First-principles data

the reaction WCl5* + Si* → WCl4* + SiCl* on Si-terminated tetragonal WSi2(112) precovered with 14.5 Si per nm², 1.24 nm² cell by r2SCAN+rVV10//rev-vdW-DF2 (remark: this method puts whole depositions too far uphill; the surface itself rearranges; an adsorbed state may be short-lived; the layer rearranges into a lower form than its reference; the search may have missed a lower arrangement of the layer) => reaction energy (each species adsorbed separately) -0.56 eV
cyclo[CH(SiCl2)CHCHCHCH]* → cyclo[CH(SiCl)CHCHCHCH]* + Cl* on the Si-terminated (110) surface of Mo5Si3 by RPBE//rev-vdW-DF2 (remark: not checked against measurements) => reaction energy (each species adsorbed separately) -0.44 eV